Computed values

According to rev-vdW-DF2, an ordered monolayer of the carboxylic acid C7H6O2 (R-COOH → RCOO* + H*, R = phenyl, H* on a surface anion) on bare tetragonal SrTiO3(001), SrO-ended (4.95 molecules per nm², 3 per cell) has a mean number of bonds to the surface of 3.33 per molecule and a mean bond length from the molecule's O to the surface's Sr of 2.70 Å.